## monoclinic ScIn2Hf4N7 (space group No. 12), neutral vacancy on the Hf sublattice (site 1 of 2), 28-atom supercell, referenced to the pure elements
MACE-MPA-0 (machine-learned potential) results
defect formation enthalpy ΔHf: 1.5 eV

## monoclinic CuZnF5 (space group No. 15), neutral vacancy on the Zn sublattice, 28-atom supercell, referenced to the pure elements
SevenNet-l3i5+D3(BJ) (machine-learned potential) results
remark: not the ground state
defect formation enthalpy ΔHf: 6.9 eV

## orthorhombic SrYAgSTe2 (space group No. 63), neutral Ag antisite on the Y site, 36-atom supercell, referenced to the pure elements
HSE06 results
remark: doubtful: it includes the strain energy of another functional's geometry
defect formation enthalpy ΔHf: 6.0 eV

## tetragonal ordered Mg0.25Cd0.25Zn0.5O (space group No. 121), neutral Zn antisite on the Cd site, 32-atom supercell, referenced to the pure elements
PBEsol results
defect formation enthalpy ΔHf: -0.9 eV

## tetragonal ThSiSe (space group No. 139), neutral Se antisite on the Si site, 30-atom supercell, referenced to the pure elements
r2SCAN results
remark: doubtful
defect formation enthalpy ΔHf: -1.8 eV

## trigonal Ti6Bi2As (space group No. 157), neutral vacancy on the Bi sublattice, 27-atom supercell, referenced to the pure elements
PET-OMat-S (machine-learned potential) results
defect formation enthalpy ΔHf: 2.6 eV

## trigonal Y3Sc2InN6 (space group No. 164), neutral Y antisite on the Sc site, 36-atom supercell, referenced to the pure elements
PBEsol results
defect formation enthalpy ΔHf: 0.3 eV

## triclinic Hf2Zr2N3 (space group No. 2), neutral vacancy on the N sublattice (next to 3 Hf and 3 Zr), 28-atom supercell, referenced to the pure elements
PBEsol results
defect formation enthalpy ΔHf: 3.9 eV

## Ga6PSb5 (space group P3m1), neutral Ga vacancy (site 4 of 6), 36-atom cell, from the pure elements
r²SCAN+D3(BJ) results
remark: doubtful
defect formation enthalpy ΔHf: 2.2 eV

## rhombohedral HfWTi3C5 (space group No. 160), neutral vacancy on the Ti sublattice (site 3 of 3), 40-atom supercell, referenced to the pure elements
HSE06 results
remark: doubtful: it includes the strain energy of another functional's geometry
defect formation enthalpy ΔHf: 10.2 eV

## tetragonal Ca5Cu2Cd (space group No. 140), neutral vacancy on the Cu sublattice, 32-atom supercell, referenced to the pure elements
SevenNet-0 (machine-learned potential) results
defect formation enthalpy ΔHf: 0.4 eV

## tetragonal TiNi9Sb2 (space group No. 123), neutral vacancy on the Ni sublattice (site 2 of 4), 48-atom supercell, referenced to the pure elements
HSE06 results
remark: doubtful: it includes the strain energy of another functional's geometry
defect formation enthalpy ΔHf: 0.6 eV

## monoclinic YCu4Ga8 (space group No. 12), neutral vacancy on the Cu sublattice, 26-atom supercell, referenced to the pure elements
PET-OMAD-S (machine-learned potential) results
defect formation enthalpy ΔHf: 0.2 eV

## Sr2LaTaO6 (space group P21/c), neutral Ta-on-La antisite, 40-atom cell, from the pure elements
r2SCAN results
defect formation enthalpy ΔHf: 4.1 eV

## rhombohedral barium hexafluoroplumbate (BaPbF6) (space group No. 166), neutral H in an interstitial position, 24-atom supercell, referenced to the pure elements
PBEsol+D3(BJ) results
remark: doubtful: it includes the strain energy of another functional's geometry
defect formation enthalpy ΔHf: -0.3 eV

## monoclinic KTO (KTaO3) (space group No. 12), neutral Li in an interstitial position, 30-atom supercell, referenced to the pure elements
r2SCAN results
defect formation enthalpy ΔHf: 0.5 eV

## rhombohedral ordered AlP0.2As0.4Sb0.4 (space group No. 160), neutral Cu in an interstitial position, 40-atom supercell, referenced to the pure elements
PBEsol results
defect formation enthalpy ΔHf: 1.3 eV

## rhombohedral Sc2Ir3Sn2 (space group No. 160), neutral vacancy on the Ir sublattice (site 3 of 3), 28-atom supercell, referenced to the pure elements
SevenNet-0 (machine-learned potential) results
defect formation enthalpy ΔHf: 0.6 eV

## Pt4Cu2Al9 (space group P-1), neutral Al vacancy (next to 6 Al and 5 Pt), 30-atom cell, from the pure elements
r2SCAN results
defect formation enthalpy ΔHf: 2.4 eV

## monoclinic TaOCl2Br (space group No. 12), neutral vacancy on the Br sublattice, 30-atom supercell, referenced to the pure elements
rVV10 results
defect formation enthalpy ΔHf: 2.7 eV

## monoclinic VMo2NbS8 (space group No. 8), neutral S antisite on the Mo site (site 1 of 2), 24-atom supercell, referenced to the pure elements
BEEF-vdW results
remark: doubtful: it includes the strain energy of another functional's geometry
defect formation enthalpy ΔHf: 4.8 eV

## triclinic Zr3Pd4Sb4 (space group No. 1), neutral vacancy on the Sb sublattice (site 3 of 4), 33-atom supercell, referenced to the pure elements
MS1 results
remark: doubtful: it includes the strain energy of another functional's geometry
defect formation enthalpy ΔHf: 3.2 eV

## CoCuIn2 (space group P6/mmm), neutral In-on-Co antisite, 36-atom cell, from the pure elements
r2SCAN results
defect formation enthalpy ΔHf: 1.0 eV

## In3Ga5Se5S3 (space group P3m1), neutral Se vacancy (site 1 of 5), 64-atom cell, from the pure elements
r²SCAN+D3(BJ) results
defect formation enthalpy ΔHf: 3.3 eV